DFT results

According to DFT (r2SCAN), a Zn atom (bonded to 4 O at 1.89 to 2.12 Å) in amorphous multicomponent oxide with In, Ga and Zn cations in a mole ratio of 1:3:6 (no defects, quench #7) (remark: such values missed their lab check; a learned potential made the glass) has a ⁶⁷Zn NMR quadrupolar coupling parameter C_Q of -22.0 MHz and a quadrupolar asymmetry of 0.04.
According to TASK on r²SCAN geometries, wurtzite-structure CdSe (P6₃mc) with an Cl concentration of 1.1×10²¹ cm⁻³, i.e. 6.25% of the Se replaced (neutral dopant repeated periodically, cell clamped at the dopant-free r2SCAN+rVV10 lattice, SO coupling ignored) (remark: not checked against measurements) has an E$_F$ − E$_C$ (undoped host with the same number of electrons in jellium) of 1.375 eV.
According to PBEsol on rescaled r²SCAN geometries, an additional C atom in a-Ta$_4$N$_5$ (mean across simulation boxes, uncorrected for zero-point motion) (remark: not checked against measurements; a most stable site has a host atom moved to another place, and a lower one may have been missed; a cell of the glass isn't fully settled; a learned potential made the glass) has an E$_s$ at the most stable site per atom (diamond reference) of -0.48 eV.
According to rev-vdW-DF2, Ru(Me-amd)2(CO)2 adsorbed on Al/Ru-terminated RuAl(110) (Me-amd: N,N'-dimethylacetamidinate) (remark: this method missed its lab check on binding energies; some starts fell apart, so it may be short-lived) has a Gibbs adsorption energy within the harmonic approximation at 200 °C and 10 Pa of -2.22 eV, a Gibbs adsorption energy within the harmonic approximation at 300 °C and 10 Pa of -1.78 eV and a Gibbs adsorption energy within the harmonic approximation at 400 °C and 10 Pa of -1.34 eV.
According to DD-PBE0 on HSE06 geometries, B on C's site next to Ga on Si's site in 4H-SiC (P63mc) (4H polytype, charge -1, spin 1/2, on the hexagonal site of Si and the quasi-cubic site of C, about Cs symmetry) has a spin population summed over all B atoms of 0.41 electrons, a spin population summed over all C atoms of 0.35 electrons, a spin population summed over all Ga atoms of 0.14 electrons and a spin population summed over all Si atoms of 0.10 electrons.
According to DFT (r2SCAN), a Zn atom (with a share of the trapped electrons; neighbours O at 1.89, 1.94 and 2.10 Å; nearest metal Zn at 2.44 Å; 2.51 Å from the defect) at interstitial H (charge -1; as a hydroxyl; nearest metals Zn at 2.5 Å, Ga at 2.7 Å, Zn at 2.7 Å, In at 2.9 Å and In at 2.9 Å) in amorphous multicomponent oxide with In, Ga and Zn cations in a mole ratio of 2:1:3 (remark: a learned potential made the glass; it may ionize in a larger cell; metals trap two of the electrons, and in HSE06 such forms are almost never as stable as charge +1; includes a lasting rearrangement of the glass) has a defect-induced increase in the s-electron population of the atom's sphere of 0.08.
At the r²SCAN+rVV10 level, the reaction H(g) + SiH2Cl* → SiH2* + HCl(g) (abstraction by a radical) at a surface C atom on otherwise H-covered diamond(110) (a neighbouring C bears H, 1.07 nm² cell) shows a Bader charge of the reacting Si atom at the transition state of 2.46 e, a Bader charge of the reacting Cl atom at the transition state of -0.58 e and a Bader charge of the reacting H atom at the transition state of 0.05 e.
At the DFT (r2SCAN) level, F-43m GaP containing 3.9×10²⁰ cm⁻³ of Ge_P defects (1.56% of P sites) (periodically repeated neutral dopants, lattice constants fixed at the undoped r2SCAN values, no SOC) (remark: not checked against measurements) shows a change in VBM energy due to doping, with the host atom cores as reference of 0.145 eV, a spectral weight retained by the valence band edge of 79 %, a fraction of the valence band edge state on germanium of 8.8 %, a CBM shift upon doping, with host-core alignment of 0.023 eV, a Bloch character retained by the conduction band edge of 99 % and a Ge-projected weight of the conduction-band edge of 0.2 %.
According to r²SCAN ΔSCF on r²SCAN+rVV10 geometries, a C atom (bonded to 3 C and Y; one of 3 alike) of intact adsorbed Y(EtCp)3 on α-cristobalite SiO$_2$(101) slab with single (Q3) silanols at a coverage of 4.9 nm⁻² (adsorption density 0.61 nm⁻²) (remark: not checked against measurements) has a core-level C 1s binding-energy shift (relative to C bonded to 3 C and Y in gaseous Y(EtCp)3) of -0.50 eV, an initial-state part of the C 1s shift (relative to C bonded to 3 C and Y in gaseous Y(EtCp)3) of 0.10 eV and a final-state (screening) part of the C 1s shift (relative to C bonded to 3 C and Y in gaseous Y(EtCp)3) of -0.60 eV.
At the DFT (r2SCAN) level, a Ga atom (bonded to 4 O at 1.82 to 1.93 Å) in amorphous ternary oxide containing indium and gallium in a mole ratio of 1 to 2 (no defects, quench #3) (remark: such values missed their lab check; a learned potential made the glass) shows a ⁷¹Ga quadrupole coupling constant (C_Q) of -18.2 MHz and a quadrupolar asymmetry of 0.64.
At the HISS level, a Co-for-Y substitution in cubic yttria (Y site type: 6 × O at mean 2.28 Å, spin polarization 5 μB at q = +3 and 6 μB at q = +2) (remark: the same atoms are lower as another defect; may be a broken-symmetry spin state; the spin is unsure) shows a total mass-weighted distortion ΔQ (+3/+2) of 2.90 amu^½ Å and a ΔR$_{max}$ between charge states +3 and +2 of 0.18 Å.
According to B3LYP-D4/C-PCM, the first intermediate in the aqueous cleavage of the Si-O bond of Si(OSi(OH)3)2F-OSi(OH)3 (a cluster model of SiO2) by OH⁻ (3 further explicit waters, etchant at 1 mol/L, associative path; at this point: adduct) has a d(Si–O) for the bond to the leaving group of 1.644 Å.
According to DFT-PBEsol, the band of the antisymmetric C-H stretch of CH3 bonded to Si (2 modes per cell) at the reacting site before the step Cl* + SiMe3* → SiMe3Cl (earlier: SiMe3Cl dissociates at its bond to Cl) on bare Mo(110) (1.1 nm² cell) has an avg. bond length (stretching bonds) of 1.103 Å.
At the r²SCAN on HSE06 geometries level, the H interstitial complexed with an Y-for-Hf substitution in monoclinic hafnia (charge -1, spin 1/2, about C1 symmetry, nucleus: Hf with 7 O at 2.12 to 2.24 Å and 1 H at 2.33 Å, with the most spin) (remark: hardly checked against measurements for such a metal; this charge is never the stable one; the orbital term is left out, and may be large; the isotropic part lacks core polarization) shows a ¹⁷⁷Hf isotropic hyperfine parameter a$_{iso}$ of -16.1 MHz and a ¹⁷⁷Hf dipolar HFC A$_{dip}$ (A∥ = A$_{iso}$ + 2A_dip) of 5.56 MHz.
According to hybrid DFT (HSE06), a Zr-for-Al substitution complexed with an O-for-N substitution in AlN (aluminum nitride) (minimum-energy configuration at every charge state) (remark: the spin is unsure; not checked against measurements) has a CTL (0/-1) referenced to the valence band edge, cell volume changed hydrostatically by -1.5% of 4.779 eV, a CTL (0/-1) referenced to the valence band edge, cell volume changed hydrostatically by +1.5% of 4.600 eV, a thermodynamic transition level ε(0/-1) relative to the valence band maximum under -2% biaxial strain in the (001) plane of 4.854 eV, a thermodynamic transition level ε(0/-1) relative to the valence band maximum under +2% biaxial strain in the (001) plane of 4.486 eV, a thermodynamic transition level (0/-1) relative to the valence band maximum, uniaxial stress along [100] giving -1% strain, energetically preferred orientation of 4.762 eV and a thermodynamic transition level (0/-1) relative to the valence band maximum, uniaxial stress along [100] giving +1% strain, energetically preferred orientation of 4.664 eV.
At the RPBE + transition-state theory with a kT/h prefactor level, an O vacancy near the interface of SiO2 on relaxed Si0.5Ge0.5(001) (0.1 Å into the Si0.5Ge0.5 from interface 1, total charge 0, reaction: Si-Si + H2 → Si-H + H-Si) (remark: one path at one site in one model; the reactants have a lower arrangement; not checked against measurements) shows a decadic logarithm of the forward rate constant in 1/s, corrected for zero-point energy, at 125 °C of -4.6 and a decadic logarithm of the forward rate constant in 1/s, corrected for zero-point energy, at 400 °C of 2.8.
At the rev-vdW-DF2 level, the H-transfer step from adsorbed NH$_2$N to the Rh(100) surface, NH$_2$N* → NHN* + H* (remark: this method missed its lab check) shows an energy barrier for the surface reaction from the adsorbed initial state of 0.72 eV.
At the ωB97X-D3(BJ) level, gaseous Zr(SiCl3)F3 shows an electric dipole magnitude of 0.80 D.
At the PBEsol on r²SCAN+rVV10 geometries level, a t-ZrO$_2$ (101) slab in vacuum (P42/nmc, 6 cation layers) ((hkl) on the 3.6 × 3.6 × 5.2 Å cell, 2 H$_2$O taken up per face, 1 Sr replacing Zr plus 1 O vacancy per 45 Å² in-plane cell, dopants in the mid-film layers) (remark: not checked against measurements; includes a rearrangement of a face; sensitive to the arrangement of H) shows a magnitude of the doping-induced change in the vacuum-level step of 0.16 eV.
At the LC-ωPBE-D3(BJ)/SMD//B3LYP-D4 with no outer waters level, the aqueous conversion of [Te(C4H4O6)(OH)2] (seesaw, singlet, ligand bound by 1 alcohol O and 1 carboxyl O, protonated at alcohol O and carboxyl O) to [Te(C4H4O6)(OH)2(H2O)] (square pyramidal, singlet, ligand bound by 1 alcohol O and 1 carboxyl O, protonated at alcohol O and carboxyl O) (balanced by liquid water; ligand, in any protonation state: L-tartrate) (remark: not checked against measurements) shows a ΔG° at 25 °C of 13.1 kJ mol⁻¹.
According to DD-PBE0 on HSE06 geometries, a N-for-O substitution complexed with a N-for-O substitution in tetragonal rutile stannic oxide (charge -1, spin 1/2, about Cs symmetry, nucleus: Sn with 5 O at 2.04 to 2.09 Å and 1 N at 2.10 Å, 2.1 Å from the atom with the most spin) has a spin density integrated over the atom's Voronoi cell of -0.004 electrons.
At the dielectric-dependent range-separated hybrid r²SCAN level, Si_Se in a penta-PdSe$_2$ single layer without substrate shows a charge state with the lowest formation energy at midgap E$_F$ of 0.00 e, a highest stable charge state of 0.00 e and a minimum stable defect charge q$_{min}$ of -1 e.
At the DD-r²SCAN level, an Ag-for-In substitution in cubic indium(III) oxide (In sublattice position coordinated by 6 O atoms, mean separation 2.18 Å, total spin magnetization 1 μB (charge state +1), 0 μB (charge state 0), metastable state of the 0 defect) (remark: a lower electronic state was found; such values missed their lab check) shows a vertical photoluminescence energy for electron capture at charge +1 of 1.09 eV and a vertical photoionization energy for electron emission from charge state 0 of 2.90 eV.
According to rev-vdW-DF2, Al(CH$_3$)Cl$_2$ adsorbed on the Co(0001) surface (remark: this method missed its lab check; a bond is so stretched that an adsorbate may be little more than its pieces; some starts fell apart, so it may be short-lived) has an energy of adsorption (negative = exothermic) of -1.84 eV and an energy of formation from Al(s), CH$_4$(g), HCl(g) and H$_2$(g) of -3.38 eV.